BLYP run on PtCuAl4 (I422, tetragonal), neutral aluminum-site vacancy, 24-atom host supercell finished: density of states N(E) averaged over approximately E_F ± 0.4 eV = 0.380 states/eV per atom
PBE run on Ga3AsSb2 (P3m1), neutral Sb vacancy (site 1 of 2), 24-atom cell (remark: doubtful) finished: density of states N(E) averaged over approximately E_F ± 0.4 eV = 0.165 states/eV per atom
PBEsol run on B2 LiHg, substitutional gold impurity at the mercury site, 1/16 substitution finished: density of states N(E) averaged over approximately E_F ± 0.4 eV = 0.296 states/eV per atom
LAK run on AgIn (P-6m2), Au substituting for Ag, 1 in 18 finished: density of states N(E) averaged over approximately E_F ± 0.4 eV = 0.316 states/eV per atom
vdW-DF-cx run on ZnSiSb2 (R3m, rhombohedral), neutral interstitial fluorine atom, 28-atom host supercell finished: density of states N(E) averaged over approximately E_F ± 0.4 eV = 0.203 states/eV per atom
PBE run on ZrNbB4 (Immm, orthorhombic) finished: density of states N(E) averaged over approximately E_F ± 0.4 eV = 0.252 states/eV per atom, mixing enthalpy with respect to P6/mmm ZrB2 and P6/mmm NbB2 = -0.775 meV atom⁻¹
PBE run on fluorite-type niobium dihydride, neutral hydrogen-site vacancy, 24-atom host supercell finished: density of states N(E) averaged over approximately E_F ± 0.4 eV = 0.359 states/eV per atom
rVV10 run on TaWMoS6 (P3m1, trigonal) finished: density of states N(E) averaged over approximately E_F ± 0.4 eV = 0.249 states/eV per atom
r2SCAN+SOC run on Nb2AlC MAX phase, substitutional molybdenum impurity at the niobium site, 1/16 substitution finished: density of states N(E) averaged over approximately E_F ± 0.4 eV = 0.351 states/eV per atom
TPSS run on ordered Sn0.25Ge0.75 (P63mc, hexagonal) finished: density of states N(E) averaged over approximately E_F ± 0.4 eV = 0.095 states/eV per atom
r2SCAN run on Ta5NbN6 (Pmm2, orthorhombic), neutral niobium on the tantalum site (site 1 of 3), 24-atom host supercell finished: density of states N(E) averaged over approximately E_F ± 0.4 eV = 0.057 states/eV per atom
r2SCAN run on fcc palladium, neutral interstitial carbon atom, 27-atom host supercell (remark: doubtful) finished: density of states N(E) averaged over approximately E_F ± 0.4 eV = 1.258 states/eV per atom